With HSE06 ΔSCF on r2SCAN+rVV10 geometries, we obtain for a surface In atom (bonded to 4 O, and to 2 F of the adsorbate; 1.3 Å below the adsorbate-free surface's top heavy atom) beside intact adsorbed WF6 on a-InGaZnO4 with OH coverage of 6.9 nm⁻² (at a coverage of 0.86/nm²) (remark: its lab check passed, but had no case like this; one small patch, and a learned potential made the glass; the surface is metastable, as it has a lower form; a bond of the surface opens) a core-level In 3d5/2 binding-energy shift (relative to the substrate's own line) of 0.85 eV.